Simulation summary

With PET-OMat-S (machine-learned potential), we obtain for the (010) surface of Ti2V2C3 [C2/m] (6.0 Å film) a surface energy of 3.18 J/m^2. With HISS, we obtain for a Sr2Cu(110) slab [I4/mmm] (8.0 Å film) (remark: doubtful: it includes the strain energy of another functional's geometry) a surface energy of 0.40 J/m^2. Calculations on the (010) surface of ZrMnP [Pnma] (3.6 Å film) with HSE12 (remark: doubtful: it includes the strain energy of another functional's geometry) yield a surface energy of 1.98 J/m^2. Calculations on a Ga3PAs2(100) slab [C2] (5.9 Å film) with PBEsol yield a surface energy of 0.81 J/m^2. With PBEsol, we obtain for the (100) surface of SrRh2Sn2 [P4/nmm] (4.5 Å film) a surface energy of 1.00 J/m^2. With r2SCAN+SOC, we obtain for a TaNbWRu(110) slab [F-43m] (4.5 Å film) (remark: doubtful: it includes the strain energy of another functional's geometry) a surface energy of 2.81 J/m^2. With HSEsol, we obtain for a TaRh2Al(100) slab [I4/mmm] (10.1 Å film) (remark: doubtful: it includes the strain energy of another functional's geometry) a surface energy of 2.82 J/m^2. With HISS, we obtain for a Sc4TiIn5(110) slab [P4/mmm] (8.8 Å film) (remark: doubtful: it includes the strain energy of another functional's geometry) a surface energy of 1.13 J/m^2. With r2SCAN, we obtain for a Mg2Zn3S5(100) slab [Imm2] (3.9 Å film) a surface energy of 0.49 J/m^2. Calculations on the (110) surface of TaNi2Ga [Fm-3m] (4.2 Å film) with r2SCAN+rVV10 yield a surface energy of 2.31 J/m^2. Calculations on the (100) surface of Sc2Pt2Ga [Immm] (8.5 Å film) with mBEEF (remark: doubtful: it includes the strain energy of another functional's geometry) yield a surface energy of 1.62 J/m^2. Calculations on a NiCuAl2(110) slab [Fm-3m] (8.2 Å film) with PBEsol yield a surface energy of 1.50 J/m^2. Calculations on a ScHf2Zr3N6(010) slab [C2/m] (4.8 Å film) with SOGGA (remark: doubtful: it includes the strain energy of another functional's geometry) yield a surface energy of 3.39 J/m^2. With PET-OMat-S (machine-learned potential), we obtain for the (001) surface of Ti2Se [C2/m] (9.1 Å film) a surface energy of 0.53 J/m^2. Calculations on a MgRhNiIn(110) slab [F-43m] (4.4 Å film) with r2SCAN+rVV10 yield a surface energy of 1.52 J/m^2. Calculations on a RbSbF3Br(010) slab [P-1] (6.8 Å film) with SOGGA (remark: doubtful: it includes the strain energy of another functional's geometry) yield a surface energy of 0.15 J/m^2.